compound & symmetry & case & theory & remark & result \\
\hline
gas-phase dissociative ionization e⁻ + GaMe2(NEt2) → GaMe(NEt2) + CH3⁺ + 2 e⁻ & - & - & PBE0-D3(BJ)//ωB97X-D3(BJ) & not checked against measurements & thermochemical threshold energy at 0 K 13.17 eV \\
hcp Ru & P63/mmc & r2SCAN structure & r2SCAN meta-GGA & - & ballistic conductance per area (across the (0001) plane) 1.68 ×10¹⁵ S/m²; ballistic conductance per area (across the (10-10) plane) 1.42 ×10¹⁵ S/m²; ballistic conductance per area (across the (11-20) plane) 1.47 ×10¹⁵ S/m²; ballistic conductance per area (across the (10-11) plane) 1.62 ×10¹⁵ S/m² \\
Mo (molybdenum) & Im-3m & under a constant hydrostatic pressure of 8 GPa, in shear on (112) along [-1-11], other stresses relaxed, stress and strain counted from the hydrostatic state & RPBE & - & true shear stress (at 1.4% shear strain) 1.94 GPa; true shear stress (at 3.5% shear strain) 4.79 GPa; true shear stress (at 7% shear strain) 9.07 GPa; true shear stress (at 10.5% shear strain) 12.8 GPa; true shear stress (at 14% shear strain) 15.1 GPa; true shear stress (at 17.5% shear strain) 16.1 GPa \\
gaseous Sc(N(CH3)2)3 & - & 10 Pa in 100 Pa of N2 & ωB97M(2)//PBE0-D3(BJ) & not checked against measurements & log10 of the equilibrium fraction of formula units that are monomers (100 °C) -11.6; log10 of the equilibrium fraction of formula units that are monomers (200 °C) -7.7; log10 of the equilibrium fraction of formula units that are monomers (300 °C) -5.2; log10 of the equilibrium fraction of formula units that are monomers (400 °C) -3.4 \\
AlN(10-10), with one F on each top Al and one H on each top N, after replacing 4.3 N per nm² by 3 F each & - & 0.93 nm² cell & r2SCAN+rVV10 & a rebuilt layer, which a real surface needn't reach & mean Bader charge before the modification (lifted surface Al bonded to 2 F of the added atoms) 2.51 e; mean Bader charge after the modification (lifted surface Al bonded to 2 F of the added atoms) 2.62 e; mean length of the intact back bonds to N before the modification (lifted surface Al bonded to 2 F of the added atoms) 1.883 Å; mean length of the intact back bonds to N after the modification (lifted surface Al bonded to 2 F of the added atoms) 1.955 Å \\
wurtzite GaN containing 16.7 at.% gadolinium relative to total cations & - & stress-free, one quasi-random Ga40Gd8N48 cell & DFT (PBEsol) & the same calculation in HSE06 missed its lab check; 4f levels left out & calculated band gap (counting any defect levels) 1.77 eV \\
the aqueous cleavage of the Si-N bond of Si(NH2)2F-NHSiH3 (a cluster model of silicon nitride) by H2F3⁻ & - & 3 further explicit waters, etchant at 1 mol/L, associative path & r2SCAN-D4/SMD//B3LYP-D4 & this method missed its lab check & Gibbs energy of the third intermediate relative to the separated reactants (adduct, 25 °C) -58.2 kJ/mol; Gibbs energy of the fourth transition state relative to the separated reactants (2 H transfers, 25 °C) -51.7 kJ/mol; Gibbs energy of the fourth intermediate relative to the separated reactants (adduct, 25 °C) -69.8 kJ/mol; Gibbs energy of the fifth transition state relative to the separated reactants (2 H transfers, 25 °C) -51.6 kJ/mol; Gibbs energy of the fifth intermediate relative to the separated reactants (adduct, 25 °C) -89.6 kJ/mol; Gibbs energy of the sixth transition state relative to the separated reactants (Si-N breaks, 25 °C) -47.3 kJ/mol \\
Ge-doped polar orthorhombic ZrO2 (Pca2₁) with Ge on 3.12% of cation sites & - & stress-free, one quasi-random Zr31GeO64 cell, uniform polarization reversal through the tetragonal structure & r2SCAN meta-GGA & not checked against measurements & switching barrier 19.9 meV per formula unit; energy of the reversed state relative to the start, with the dopants left in place 0.1 meV per formula unit; spontaneous polarization (half the charge switched along c) 46.7 μC/cm² \\
180° DW on (010) in o-HfO2 (Pca21) & - & with the tetragonal pattern kept and the polar layers shifted by half a cell, at -1% biaxial strain across the polar axis & r2SCAN meta-GGA & not checked against measurements & wall energy 409.1 mJ/m²; barrier for the whole wall to move one step (with oxygen staying in its cation tetrahedron) 97.5 mJ/m²; change in polarization across the wall (with oxygen staying in its cation tetrahedron) 110.9 μC/cm² \\
Rh(110) with one top-layer Rh atom replaced by Ni & - & - & RPBE on rescaled rev-vdW-DF2 geometries & the same calculation in rev-vdW-DF2 missed its lab check on pure metals & substitution energy (Ni taken from ferromagnetic solid Ni, Rh returned to solid Rh) -0.07 eV; segregation energy (from the like site 5.2 Å deep, negative if this site is favored) -0.19 eV \\
polar orthorhombic (Pca21) Hf0.5Zr0.5O2 with Ga on 3.12% of the cation sites and F on 1.56% of the anion sites & - & stress-free, one quasi-random Zr16Hf15GaO63F cell & r2SCAN+rVV10 & - & volume per cation site 33.47 Å³; mean polar displacement of the anions from their fluorite sites 0.274 Å \\
boron on the Si sublattice at the Σ11 (113)[1-10] symmetric tilt grain boundary in fluorite CoSi2 & - & 1.07 solute atoms per nm² & LAK + Landauer transport & the same calculation in r2SCAN missed its lab check on pure metals' clean boundaries; may not be converged & specific resistance added to the clean boundary's -0.2 fΩ m²; specific resistance 1.87 fΩ m²; mean electron reflection probability 59.7 %; Landauer conductance per area 0.3200 ×10¹⁵ S/m² \\
MgOs3B4 & Cmcm & r2SCAN structure, axes a < c < b & LAK & - & mean Fermi velocity 4.50 ×10⁵ m/s \\
gaseous YCp2Br & - & - & PBE0-D3(BJ) & - & shortest Y-C distance (centre to ligand) 2.607 Å; longest Y-C distance (centre to ligand) 2.616 Å; Y-Br distance (centre to ligand) 2.660 Å; intrinsic atomic orbital charge on the central Y 1.21 e; Bader charge on the central Y 1.97 e \\
[Sb(C3H2O4)(OH)(H2O)] in aqueous solution & - & seesaw, singlet, ligand bound by 2 carboxyl O; ligand, in any protonation state: malonate & B3LYP-D4/C-PCM with no outer waters & - & shortest bond length from Sb to the ligand's carboxyl O 2.084 Å; longest bond length from Sb to the ligand's carboxyl O 2.120 Å; bond length from Sb to hydroxide 1.998 Å; bond length from Sb to water 2.467 Å \\
isolated system of one neutral tungsten atom and one neutral gold atom & - & lowest electronic state found, relative to the separate atoms & scalar-relativistic ωB97M-V & not checked against measurements; lacks spin-orbit coupling, which matters here & interaction energy (1.8 Å apart) 6.719 eV; interaction energy (2 Å apart) 1.080 eV; interaction energy (2.2 Å apart) -1.284 eV; interaction energy (2.4 Å apart) -2.115 eV \\
amorphous ternary oxide containing gallium and zinc in a mole ratio of 1 to 2 & - & O atom (bonded to 2 Ga and 1 Zn; 2.55 Å from the defect) at interstitial H (charge -1; as H on metal; nearest metals Ga at 1.6 Å, Zn at 1.8 Å, Zn at 2.8 Å, Ga at 2.9 Å and Ga at 2.9 Å) & HSE06 on r2SCAN geometries & such values missed their lab check; a learned potential made the glass; usually not the lowest form at this charge & quadrupole coupling C_Q of ¹⁷O -5.15 MHz \\
alpha-MoSi2 & I4/mmm & Cu on Mo's site & DFT (PBEsol) & not checked against measurements & relaxation volume 0.4 Å³; slope of the formation energy with tensile biaxial strain in the (001) plane -48 meV/%; slope of the formation energy with tensile strain under uniaxial stress along [100] -18 meV/% \\
Nd-doped, O-deficient tetragonal HfO2 (P42/nmc) with Nd on 18.8% of cation sites and compensating vacancies on 4.69% of O sites & - & stress-free, one quasi-random Hf26Nd6O61 cell & DFT-LDA & not checked against measurements; the tetragonal cell is distorted, and is tetragonal only on average; nearer to cubic than to tetragonal & mean optical permittivity 5.06 \\
tetragonal polymorph of Hf0.5Zr0.5O2 (P42/nmc) with titanium replacing 9.38% of the host cations & - & stress-free, one quasi-random Zr15Hf14Ti3O64 cell & r2SCAN+rVV10 & - & effective coordination number of Ti 4.5; mean bond length of Ti 1.901 Å; effective coordination number of Hf 6.3; mean bond length of Hf 2.119 Å; effective coordination number of Zr 6.6; mean bond length of Zr 2.146 Å \\
Ti-doped polar orthorhombic HfO2 (Pca2₁) with Ti on 25% of cation sites & - & stress-free, one quasi-random Hf24Ti8O64 cell, single domain, axis 1 the long one and 3 along the polarization as counted from fluorite & DFT (PBEsol) & not checked against measurements & piezoelectric constant d33 -2.1 pm/V; piezoelectric constant d31 -12.7 pm/V; piezoelectric constant d32 -2.7 pm/V; piezoelectric constant d15 -12.1 pm/V; piezoelectric constant d24 10.6 pm/V; piezoelectric constant d33,f of a clamped film (along c) -5.14 pm/V \\
loss of one H atom from adsorbed NHNH to the Ir(211) surface, leaving NHN* and H* & - & - & harmonic transition-state theory on r2SCAN+rVV10//rev-vdW-DF2 & the same calculation in rev-vdW-DF2 missed its lab check on barriers & log10 of the forward rate constant in s⁻¹ (200 °C) 2.4; log10 of the forward rate constant in s⁻¹ (300 °C) 4.3; log10 of the forward rate constant in s⁻¹ (400 °C) 5.6; log10 of the backward rate constant in s⁻¹ (300 °C, per site at unit coverages) 1.3; log10 of the reaction probability per collision from the gas (300 °C) 0.0 \\
4H-SiC & P63mc & B on C's site next to a vacancy of C, 4H polytype, charge 0, spin 1/2, on the quasi-cubic site of C and the quasi-cubic site of C, about C1 symmetry, nucleus: Si with 3 C at 1.87 to 1.92 Å, 3.21 Å from the atom with the most spin & HSE06 hybrid DFT & - & net spin on the atom (in its Voronoi cell) 0.177 electrons; net s spin on the atom (in its PAW sphere) 0.020 electrons; net p spin on the atom (in its PAW sphere) 0.058 electrons; net d spin on the atom (in its PAW sphere) 0.006 electrons \\
hydroxylated monoclinic ZrO2(001), with 7.5 bridging OH per nm² & - & reaction O-H* + Zr(NMe2)4 → O-Zr(NMe2)3* + HNMe2 (first ligand exchange), 1.07 nm² cell & r2SCAN+rVV10 & not checked against measurements & reaction energy (from the separated reactants to the separated products, at the best site found) -2.80 eV \\
half-Heusler NiZnSb & - & - & DFT (PBEsol) & not checked against measurements & Fermi surface area summed over both spins 31.3 Å⁻²; mean Fermi velocity 9.02 ×10⁵ m/s; density of states at the Fermi level 0.369 states/(eV atom) \\
pristine TiN(100) & - & reaction Mo(PhEt)2 → Mo(PhEt)* + PhEt* (Mo(PhEt)2 = bis(ethylbenzene)molybdenum) at a full inhibitor layer of pyridine (bound by pyridine → C5H4N* + ½ H2; 4.5 per nm²), less one molecule per cell,, 1.78 nm² cell, gas at 10 Pa & transition-state theory on optB88-vdW//r2SCAN+rVV10 & not checked against measurements; a structure isn't fully relaxed; from a constrained structure, not a true saddle; the final products' energy is unknown; with estimated vibrations & log10 of the net rate per site in s⁻¹, ignoring competing reactions (150 °C) -53.9; log10 of the net rate per site in s⁻¹, ignoring competing reactions (250 °C) -43.9; log10 of the net rate per site in s⁻¹, ignoring competing reactions (350 °C) -37.1 \\
β-silicon nitride & - & sulfur dopant on a nitrogen site (S(N)), on the N site with 3 Si neighbours at a mean 1.74 Å, net spin 1 μB at charge -2 and 0 μB at charge -3, in a metastable form at charge -2 & HISS + one-dimensional multiphonon theory with HSE06 coupling & it has rearranged away from the named sites; one charge is never the lowest (negative U); the repulsion is overstated; depends on where the coupling is taken; such values missed their lab check badly, and real capture can be far faster & direct multiphonon capture cross-section at 300 K (electron capture at charge -2) 6.9e-19 cm² \\
GeI + H⁺ + 2e⁻ channel in the electron ionization of gas-phase GeHI & - & - & ωB97M-V//ωB97X-D3(BJ) & not checked against measurements & thermochemical threshold energy at 0 K 16.18 eV \\
amorphous ternary oxide containing gallium and zinc in a mole ratio of 1 to 5 & - & O atom (neighbours Ga at 1.88 Å (which has 3 O), Zn at 2.03 Å (4 O), Zn at 2.04 Å (4 O), Zn at 2.10 Å (4 O); 3.47 Å from the defect) at an O vacancy holding one H (charge 0; as H on metal; the missing O was bonded to 1 Ga and 3 Zn; nearest metals Ga at 1.7 Å, Zn at 2.0 Å, Zn at 2.0 Å, Zn at 2.2 Å and Zn at 3.1 Å) & HSE06 on r2SCAN geometries & a learned potential made the glass; this form is never the stable one in HSE06 & net s spin on the atom (in its PAW sphere) 0.006 electrons; net p spin on the atom (in its PAW sphere) 0.058 electrons \\
hexagonal boron nitride & - & vacancy-vacancy pair (V(B)–V(N)), at the measured lattice, charge -1, spin 1/2, about C2v symmetry, nucleus: B with 3 N at 1.44 to 1.47 Å, 2.87 Å from the atom with the most spin, mean of 2 alike & HSE06 hybrid DFT & in a test radical the isotropic part was over 25% off the all-electron value & principal ¹¹B hyperfine value (smallest in size) 0.01 MHz; principal ¹¹B hyperfine value (middle in size) -1.75 MHz; principal ¹¹B hyperfine value (largest in size) -2.51 MHz; core-polarization part of the isotropic ¹¹B hyperfine coupling 0.25 MHz \\
oxidation of the Ge–Si bond in the SiGe cluster model Ge(OH)3-SiH3 by HO2⁻ in water & - & 3 further explicit waters, etchant at 1 mol/L, multistep oxidation & ωB97M-V/C-PCM//B3LYP-D4 & this method missed its lab check & Gibbs energy of the reactant complex relative to the separated reactants (25 °C) -9.6 kJ/mol; Gibbs energy of the first transition state relative to the separated reactants (Si-O forms, 25 °C) 2.8 kJ/mol; Gibbs energy of the first intermediate relative to the separated reactants (with the bond whole, 25 °C) -14.8 kJ/mol; Gibbs energy of the second transition state relative to the separated reactants (Ge-Si breaks, 25 °C) -5.2 kJ/mol; Gibbs energy of the second intermediate relative to the separated reactants (with the bond broken and nothing in its place, 25 °C) -76.4 kJ/mol; Gibbs energy of the third transition state relative to the separated reactants (Si-O forms and H transfer, 25 °C) -40.9 kJ/mol \\
amorphous InGaZnO4 cooled from the melt at 3 K/ps & - & O atom (bonded to 2 In and 1 Ga; to 1 In and 1 Ga without the defect; 3.40 Å from the defect) at an O vacancy holding one H (charge -1; as H on metal; the missing O was bonded to 2 In, 1 Ga and 1 Zn; nearest metals Zn at 1.7 Å, Ga at 1.7 Å, In at 2.0 Å, In at 2.3 Å and Zn at 3.2 Å) & r2SCAN meta-GGA & such values missed their lab check; a learned potential made the glass; it may ionize in a larger cell; metals trap two of the electrons, and in HSE06 such forms are almost never as stable as charge +1 & quadrupole coupling C_Q of ¹⁷O 4.57 MHz; field-gradient asymmetry η 0.43 \\